Calculated properties

[r2SCAN+rVV10] amorphous Y2O3, reaction Y-O + NH3 → Y-NH2 + H-O of one molecule with one Y-O bond, mean over 3 typical bonds (remark: barely checked against measurements; a learned potential made the glass; probably about 0.2 eV too low, to judge by coupled cluster on molecules; the search is unsure in glasses with a metal; many such bonds gave no path; at some sites the attacked bond doesn't fully break; at some sites it includes a lasting rearrangement of the glass): energy of the transition state with respect to the separated reactants (free molecule and glass) = 1.63 eV
[r2SCAN on r2SCAN+rVV10 geometries] GeSe in non-crystalline form, reaction Ge-Se + HF → Ge-F + H-Se of one molecule with one Ge-Se bond, one selected typical bond of 2.4 Å, first shell of 2 Se and 2 Ge around the attacked Ge and 2 Ge around the departing Se, whose bond angle is 96° (remark: barely checked against measurements; a learned potential made the glass; probably about 0.2 eV too low, to judge by coupled cluster on molecules; the attacked bond doesn't fully break): energy of the transition state with respect to the separated reactants (free molecule and glass) = 1.19 eV, transition-state energy above the molecule's lowest state beside the bond = 1.43 eV
[r2SCAN on r2SCAN+rVV10 geometries] Hf2Si2O5N2 in non-crystalline form, reaction Hf-O + HBr → Hf-Br + H-O of one molecule with one Hf-O bond, minimum over the sampled bonds of this type (remark: barely checked against measurements; a learned potential made the glass; probably about 0.2 eV too low, to judge by coupled cluster on molecules; the search is unsure in glasses with a metal; the molecule may have easier ways to react; the attacked bond doesn't fully break): energy of the transition state with respect to the separated reactants (free molecule and glass) = 0.99 eV
[r2SCAN+rVV10] In2O3 in non-crystalline form, reaction In-O + H2 → In-H + H-O of one molecule with one In-O bond, one typical reaction site, bond length 2.11 Å, first shell of the attacked In: 5 O, of the leaving O: 4 In at 99°, 117° and 126° to the bond (remark: barely checked against measurements; a learned potential made the glass; other bonds change too; probably about 0.2 eV too low, to judge by coupled cluster on molecules; the search is unsure in glasses with a metal; reducing the cations instead may be far more favourable): energy of the transition state with respect to the separated reactants (free molecule and glass) = 1.72 eV, transition-state energy above the molecule's lowest state beside the bond = 0.36 eV
[r2SCAN+rVV10] P-doped silica glass (PSG, atomic P/Si = 1/8, Si32P4O74 supercell), reaction P=O + H2 → P(H)-OH of one molecule with one P=O bond, at one 1.46 Å double bond between the attacked P (bonded to 4 O) and O (bonded to 1 P), selected for its low transition state (remark: barely checked against measurements; the glass is a bond-switching model; other bonds change too; probably about 0.2 eV too low, to judge by coupled cluster on molecules; the highest of 2 saddles): energy of the transition state with respect to the separated reactants (free molecule and glass) = 1.62 eV, transition-state energy above the molecule's lowest state beside the bond = 1.66 eV
[r2SCAN+rVV10] bare θ-TaN(0001), ending in Ta, etch step CHF3(g) → CF (on 3 Ta) + F (on 1 Ta) + F (on 3 Ta) + H (on 1 Ta), where that H hasn't left its own atom, but only leans on the surface (CHF3 breaking its C-F bond), 0.89 nm² cell (remark: not checked against measurements; a structure isn't fully relaxed; its electronic state is in doubt; the surface is metastable, as it has a lower form): energy of the TS referenced to the separated reactants = 0.39 eV
[r2SCAN on r2SCAN+rVV10 geometries] HfAl2O5 in non-crystalline form, reaction Hf-O + H2 → Hf-H + H-O of one molecule with one Hf-O bond, one site picked for a low TS, d(Hf–O) = 2.09 Å, CN(attacked Hf) = 6 O, CN(leaving O) = 2 Al + 1 Hf, angles to the bond at O = 99°, 111° (remark: barely checked against measurements; a learned potential made the glass; other bonds change too; probably about 0.2 eV too low, to judge by coupled cluster on molecules; the search is unsure in glasses with a metal; the attacked bond doesn't fully break): energy of the transition state with respect to the separated reactants (free molecule and glass) = 1.43 eV
[r2SCAN on r2SCAN+rVV10 geometries] amorphous GeS2, reaction S-S + HCl → S-Cl + H-S of one molecule with one S-S bond, mean over 2 typical bonds (remark: barely checked against measurements; a learned potential made the glass; probably about 0.2 eV too low, to judge by coupled cluster on molecules; many such bonds gave no path; the molecule may have easier ways to react): energy of the transition state with respect to the separated reactants (free molecule and glass) = 1.71 eV, transition-state energy above the molecule's lowest state beside the bond = 1.72 eV
[PBE0-D3(BJ) on r2SCAN+rVV10 geometries] ZrSiO4 in non-crystalline form, reaction Si-O + H2 → Si-H + H-O of one molecule with one Si-O bond, for one 1.59 Å Si–O bond chosen for a low-energy transition state, attacked Si bonded to 4 O, leaving O bonded to 1 Si and 1 Zr with a bond angle of 126° (remark: barely checked against measurements; a learned potential made the glass; other bonds change too; probably about 0.2 eV too low, to judge by coupled cluster on molecules; the search is unsure in glasses with a metal; the highest of 2 saddles; the attacked bond doesn't fully break): energy of the transition state with respect to the separated reactants (free molecule and glass) = 1.44 eV, transition-state energy above the molecule's lowest state beside the bond = 1.47 eV
[r2SCAN on r2SCAN+rVV10 geometries] amorphous SiOCN containing 11 atomic percent hydrogen (modeled as Si40O40N18C10H14), reaction Si-C + HCl → Si-Cl + H-C of one molecule with one Si-C bond, bond length 2.03 Å, one bond selected for a low transition-state energy, attacked Si (CN: 1 O, 1 N, 2 C), leaving C (CN: 4 Si) at 99°, 115° and 116° to the Si–C bond (remark: barely checked against measurements; the glass is a bond-switching model; probably about 0.2 eV too low, to judge by coupled cluster on molecules; the highest of 2 saddles): energy of the transition state with respect to the separated reactants (free molecule and glass) = 1.14 eV, transition-state energy above the molecule's lowest state beside the bond = 1.44 eV
[rev-vdW-DF2//r2SCAN+rVV10] Si(111), with one F on each top Si atom, etch step F2(g) → F (on a further Si) + F (on its neighbour Si and a further Si), with the surface's Si-Si parted (the first reaction of F2 near the Si-Si back bond of (*Si)3SiF), 1.15 nm² cell (remark: r2SCAN+rVV10 missed its lab check on barriers; a structure isn't fully relaxed; another bond may react more easily): energy of the TS referenced to the separated reactants = 0.14 eV
[PBE0-D3(BJ) on r2SCAN+rVV10 geometries] ZnSnO3 in non-crystalline form, reaction Sn-O + NH3 → Sn-NH2 + H-O of one molecule with one Sn-O bond, attack at Sn in 6-fold O coordination, breaking a typical 2.06 Å bond to O, which has 2 Zn and 2 Sn nearest neighbors and bond angles of 91°, 98° and 104° with that bond (remark: barely checked against measurements; a learned potential made the glass; other bonds change too; probably about 0.2 eV too low, to judge by coupled cluster on molecules; the search is unsure in glasses with a metal; the attacked bond doesn't fully break; includes a lasting rearrangement of the glass): energy of the transition state with respect to the separated reactants (free molecule and glass) = 2.01 eV
[r2SCAN on r2SCAN+rVV10 geometries] amorphous SiOC (9 at.% C, no H, modeled as Si42C10O64), reaction Si-O + H2S → Si-SH + H-O of one molecule with one Si-O bond, site selected as typical, Si–O distance 1.63 Å, first shell of 4 O for the attacked Si and 2 Si for the leaving O, Si–O–Si = 134° (remark: barely checked against measurements; the glass is a bond-switching model; probably about 0.2 eV too low, to judge by coupled cluster on molecules): energy of the transition state with respect to the separated reactants (free molecule and glass) = 2.81 eV, transition-state energy above the molecule's lowest state beside the bond = 2.98 eV
[PBE0-D3(BJ) on r2SCAN+rVV10 geometries] amorphous SiO2 of ordinary density, built by bond switching, reaction Si-O + H2 → Si-H + H-O of one molecule with one Si-O bond, mean over 3 typical bonds (remark: barely checked against measurements; the glass is a bond-switching model; probably about 0.2 eV too low, to judge by coupled cluster on molecules): energy of the transition state with respect to the separated reactants (free molecule and glass) = 2.63 eV, transition-state energy above the molecule's lowest state beside the bond = 2.67 eV
[r2SCAN+rVV10] amorphous HfSiO4, reaction Si-O + HCl → Si-Cl + H-O of one molecule with one Si-O bond, lowest found in a search over such bonds (remark: barely checked against measurements; a learned potential made the glass; probably about 0.2 eV too low, to judge by coupled cluster on molecules; the search is unsure in glasses with a metal; the molecule may have easier ways to react; may be too high, as the bonds picked for it gave no value; the attacked bond doesn't fully break): energy of the transition state with respect to the separated reactants (free molecule and glass) = 1.72 eV
[rev-vdW-DF2 on r2SCAN+rVV10 geometries] hydrogenated amorphous SiC with 42 atomic percent hydrogen (simulated as Si40C44H60), reaction Si-Si + H2S → Si-SH + H-Si of one molecule with one Si-Si bond, at one 2.21 Å bond picked for a low transition state, with the attacked Si bonded to 1 H, 2 C and 1 Si, and the leaving Si to 3 C and 1 Si at angles of 88°, 100° and 115° to the bond (remark: barely checked against measurements; the glass is a bond-switching model; other bonds change too; probably about 0.2 eV too low, to judge by coupled cluster on molecules; the attacked bond doesn't fully break): energy of the transition state with respect to the separated reactants (free molecule and glass) = 1.13 eV, transition-state energy above the molecule's lowest state beside the bond = 1.01 eV
[rev-vdW-DF2//r2SCAN+rVV10] amorphous Si3N4 with 4.3 NH2 and 4.3 NH per nm², etch step (*N)3SiF + HCl(g) → (*N)2SiClF + *NH (HCl breaking the Si-N back bond), at the Si that starts bonded to F at 1.60, N at 1.73, N at 1.76 and N at 1.78 Å, whose 1.73 Å bond breaks, 1.16 nm² cell (remark: r2SCAN+rVV10 missed its lab check on barriers; a higher saddle may lie on the way; a lower path may exist; its edge-sharing tetrahedra may be unusually reactive; one patch of a glass that a learned potential made; one site of one small amorphous model; the surface is metastable, as it has a lower form): ΔE‡ measured from the separated reactants = 0.49 eV
[rev-vdW-DF2 on r2SCAN+rVV10 geometries] Na2Si2O5 in non-crystalline form, reaction Si-O + HF → Si-F + H-O of one molecule with one Si-O bond, site selected as typical, Si–O distance 1.64 Å, first shell of 4 O for the attacked Si and 2 Si for the leaving O, Si–O–Si = 130° (remark: barely checked against measurements; a learned potential made the glass; other bonds change too; probably about 0.2 eV too low, to judge by coupled cluster on molecules; the search is unsure in glasses with a metal; the highest of 2 saddles): energy of the transition state with respect to the separated reactants (free molecule and glass) = 0.84 eV
[r2SCAN on r2SCAN+rVV10 geometries] As2Se3 in non-crystalline form, reaction Se-Se + HF → Se-F + H-Se of one molecule with one Se-Se bond, at one 2.35 Å bond picked for a low transition state, for a low product and as typical, with the attacked Se bonded to 1 Se and 1 As, and the leaving Se to 1 Se and 1 As at an angle of 101° to the bond (remark: barely checked against measurements; a learned potential made the glass; other bonds change too; probably about 0.2 eV too low, to judge by coupled cluster on molecules; the highest of 2 saddles; the attacked bond doesn't fully break): energy of the transition state with respect to the separated reactants (free molecule and glass) = 1.79 eV, transition-state energy above the molecule's lowest state beside the bond = 1.95 eV
[r2SCAN on r2SCAN+rVV10 geometries] CaMgSi2O6 in non-crystalline form, reaction Si-O + NH3 → Si-NH2 + H-O of one molecule with one Si-O bond, mean value for 3 representative bonds (remark: barely checked against measurements; a learned potential made the glass; probably about 0.2 eV too low, to judge by coupled cluster on molecules; the search is unsure in glasses with a metal; at some sites it includes a lasting rearrangement of the glass): energy of the transition state with respect to the separated reactants (free molecule and glass) = 2.30 eV
[PBE0-D3(BJ) on r2SCAN+rVV10 geometries] InGaZnO4 in non-crystalline form, reaction Ga-O + CH3OH → Ga-OCH3 + H-O of one molecule with one Ga-O bond, one scissile bond (1.91 Å, chosen for a low TS), attacked Ga center bound to 5 O, leaving-group O to 2 Ga and 1 In at 104° and 105° to the scissile bond (remark: barely checked against measurements; a learned potential made the glass; other bonds change too; probably about 0.2 eV too low, to judge by coupled cluster on molecules; the search is unsure in glasses with a metal): energy of the transition state with respect to the separated reactants (free molecule and glass) = 0.73 eV
[r2SCAN on r2SCAN+rVV10 geometries] silicon-rich hydrogenated amorphous silicon nitride (SiN:H) with 13% H (modelled as Si52N56H16), reaction Si-Si + H2 → Si-H + H-Si of one molecule with one Si-Si bond, at one 2.37 Å bond picked for a low product, with the attacked Si bonded to 3 N and 1 Si, and the leaving Si to 3 N and 1 Si at angles of 98°, 98° and 117° to the bond (remark: barely checked against measurements; the glass is a bond-switching model; probably about 0.2 eV too low, to judge by coupled cluster on molecules; the highest of 2 saddles): energy of the transition state with respect to the separated reactants (free molecule and glass) = 3.20 eV, transition-state energy above the molecule's lowest state beside the bond = 3.15 eV
[HSE06-D3(BJ)//r2SCAN+rVV10] bare (110) surface of rutile TiO2, ligand transfer O* + MoF6 → O-MoF5* + F*, which hands F to a top Ti atom (originally bonded to 5 O), 1.15 nm² surface cell (remark: not checked against measurements; a barrierless path may exist; sensitive to the slab's thickness): energy of the TS referenced to the separated reactants = -0.43 eV, reverse barrier = 1.52 eV
[r2SCAN on r2SCAN+rVV10 geometries] amorphous GeSe2, reaction Se-Se + CH3OH → Se-OCH3 + H-Se of one molecule with one Se-Se bond, at one 2.34 Å bond picked as typical, with the attacked Se bonded to 1 Se and 1 Ge, and the leaving Se to 1 Se and 1 Ge at an angle of 98° to the bond (remark: barely checked against measurements; a learned potential made the glass; other bonds change too; probably about 0.2 eV too low, to judge by coupled cluster on molecules; counted from a lower form of the glass): energy of the transition state with respect to the separated reactants (free molecule and glass) = 2.14 eV